{"formula": "sinoite (disilicon dinitride oxide)", "case": "vacancy-vacancy pair (V_Si–V_O), in its lowest form at each charge", "xc": "HSE", "remark": "the supercell may bias an open shell's anisotropy; not checked against measurements", "slope of the formation energy with tensile biaxial strain in the (001) plane (charge -1, Fermi level at the valence band top) [meV/%]": -123, "slope of the formation energy with tensile strain under uniaxial stress along [100] (charge -1, Fermi level at the valence band top) [meV/%]": -2}
{"formula": "a bilayer of SnSSe (S-Sn-Se from the bottom) on ZrS2 in AbC BaC stacking", "case": "sites lettered from the bottom, anions in capitals, strained to a common lattice", "xc": "HSE06-D3(BJ) on r2SCAN+rVV10 geometries", "remark": "not checked against measurements", "electrostatic potential step (vacuum above minus below) [mV]": 287.3}